Computed values

When In2AuGaP4 (Pmm2, #25) is calculated with PET-MAD-S 1.6 (machine-learned potential), the lowest zone-centre optic mode frequency (negative when imaginary) is 59.03 cm-1.
We ran PBEsol on ordered HgSe0.5Te0.5 (P3m1, #156) (+2.4% axial strain in the [11-20] direction) and found that its E(ε) − E(0) is 1.848 meV/atom and its σ_uniaxial (tensile > 0) is 0.799 GPa.
When CoNi3SiGe3 (Pm, #6) is calculated with MACE-MPA-0 (machine-learned potential), the lowest zone-centre optic mode frequency (negative when imaginary) is 113.7 cm-1.
When ordered Mg0.5Cd0.5HfO3 (Pmn21, #31) is calculated with HSE06@PBE, the theoretical bandgap energy is 4.82 eV.
We ran HSE06 on a nanosheet of ordered CoCl1.5Br1.5 and found that its theoretical min. direct gap is 2.959 eV.
When ordered CdSe0.375Te0.625 (Pm, #6) (uniaxial strain ∥ [010]: -3.6%, transverse dimensions constant) is calculated with MACE-MPA-0+D3(BJ) (machine-learned potential), the E(ε) − E(0) is 8.526 meV/atom and the σ_uniaxial (tensile > 0) is -2.365 GPa.
When Cu3PAs (Pmm2, #25) is calculated with PET-MAD-S 1.6 (machine-learned potential), the heat of formation is 0.05 eV per atom.
When InGaAl2O6 (Cm) (+1% uniaxial strain along [100]) is calculated with PBE, the volume is 11.6 Å³/atom.